{"compound": "CH3CH(CH3)NCHCNCH(CH3)CH3 adsorbed on Si-terminated CoSi2(111)", "method": "rev-vdW-DF2", "shortest N-Si distance (adsorbate N, surface Si) [Å]": 1.81, "shortest C-Co distance (adsorbate C, surface Co) [Å]": 1.92, "shortest C-Si distance (adsorbate C, surface Si) [Å]": 2.36, "maximum C-C bond length within the adsorbate [Å]": 1.53, "largest C-N bond length inside the adsorbate [Å]": 1.48}
{"compound": "SiBr3N(CH3)2 adsorbed on the Si-terminated (112) surface of tetragonal WSi2", "method": "rev-vdW-DF2", "shortest N-Si distance (adsorbate N, surface Si) [Å]": 2.18, "C–N bond length in the adsorbate [Å]": 1.50, "N–Si bond length in the adsorbate [Å]": 1.81, "largest Si-Br bond length inside the adsorbate [Å]": 2.23}
{"compound": "SiF2N(CH3)2 adsorbed on Si-terminated C54-TiSi2(111)", "method": "rev-vdW-DF2", "shortest N-Si distance (adsorbate N, surface Si) [Å]": 1.97, "shortest Si-Ti distance (adsorbate Si, surface Ti) [Å]": 2.54, "shortest adsorbate-surface Si-Si bond length [Å]": 2.76, "largest C-N bond length inside the adsorbate [Å]": 1.49, "N–Si bond length in the adsorbate [Å]": 1.90, "largest Si-F bond length inside the adsorbate [Å]": 1.63}
{"compound": "benzotriazole adsorbed on bare NiSi(010), in the setting Pnma, whose b is the shortest axis", "system": "molecular adsorption, coverage 0.89 nm⁻²", "method": "rev-vdW-DF2", "remark": "may include a relaxation of the slab itself; the thin slab distorts; the surface is metastable, as it has a lower form", "shortest adsorbate–surface N–Si distance [Å]": 1.82}
{"compound": "SiBr3N(CH3)2 adsorbed on the Si-terminated (112) surface of tetragonal MoSi2", "method": "rev-vdW-DF2", "shortest N-Si distance (adsorbate N, surface Si) [Å]": 2.19, "C–N bond length in the adsorbate [Å]": 1.50, "N–Si bond length in the adsorbate [Å]": 1.81, "largest Si-Br bond length inside the adsorbate [Å]": 2.23}
{"compound": "iPr-amd adsorbed on Si-terminated NiSi2(111)", "system": "iPr-amd: N,N'-diisopropylacetamidinate", "method": "rev-vdW-DF2", "shortest N-Si distance (adsorbate N, surface Si) [Å]": 1.87, "maximum C-C bond length within the adsorbate [Å]": 1.53, "largest C-N bond length inside the adsorbate [Å]": 1.51}
{"compound": "tBuNH2 adsorbed on bare Si(100), with buckled dimers (p(2×2))", "system": "molecular adsorption, coverage 0.85 nm⁻²", "method": "r2SCAN+rVV10", "shortest adsorbate–surface N–Si distance [Å]": 1.95, "largest change in C–N bond distance upon adsorption [Å]": 0.054, "largest change in N–H bond distance upon adsorption [Å]": 0.012}
{"compound": "SiH2N(CH3)2 surface species on a TaSi2(10-12) slab with silicon termination", "method": "rev-vdW-DF2", "shortest N-Si distance (adsorbate N, surface Si) [Å]": 1.92, "shortest Si-Ta distance (adsorbate Si, surface Ta) [Å]": 2.64, "shortest adsorbate-surface Si-Si bond length [Å]": 2.64, "largest C-N bond length inside the adsorbate [Å]": 1.49, "N–Si bond length in the adsorbate [Å]": 1.94, "Si–H bond length in the adsorbate [Å]": 1.50}